Mo(CO)6 on clean Ti(0001) (molecular adsorption, coverage 0.84 nm⁻²) was studied in vdW-DF2 (remark: at best metastable, as a reacted form is lower in r2SCAN+rVV10), where its shortest bond length between an Mo atom of the adsorbate and an Ti atom of the surface equals 2.77 Å.